- NaLiMg2Pd2H6 (space group P-3m1): PBE density of states within about 0.4 eV of the Fermi level 0.128 states/eV per atom
- monoclinic Ni5Ba2Ge4 (space group C2/m): PBEsol density of states within about 0.4 eV of the Fermi level 0.591 states/eV per atom
- FeZn13 (space group C2/m), +1% biaxial strain in the (001) plane: r2SCAN+rVV10 density of states within about 0.4 eV of the Fermi level 0.284 states/eV per atom
- monoclinic SnGeGaSb3Se8 (space group Pm): LDA density of states within about 0.4 eV of the Fermi level 0.281 states/eV per atom
- orthorhombic ReMoW2S8 (space group Pmm2), +0.75% uniaxial strain along [100]: GFN1-xTB (tight binding) (remark: doubtful: it relaxed to a cell whose proportions differ from the given one's by over 8%) density of states within about 0.4 eV of the Fermi level 0.213 states/eV per atom, energy relative to the unstrained cell 0.299 meV/atom, uniaxial stress, positive in tension 0.885 GPa
- tetragonal GaCuFeCr (space group P4mm), at 16 GPa: PBEsol density of states within about 0.4 eV of the Fermi level 0.852 states/eV per atom, largest spin moment on one atom 2.460 μB
- Pb6C5Ge (space group Cm): PBEsol density of states within about 0.4 eV of the Fermi level 0.145 states/eV per atom
- monoclinic Nb3TaO8 (space group P2/m): optB88-vdW density of states within about 0.4 eV of the Fermi level 0.444 states/eV per atom